{"compound": "orthorhombic ordered CsLiCd₀.₅Hg₀.₅Se₂", "space_group": "C222", "method": "HSE12s", "remark": "doubtful: it includes the strain energy of another functional's geometry", "energy of mixing from CsLiHgSe2 and CsLiCdSe2 in the I-4m2 structure [meV/atom]": 0.069}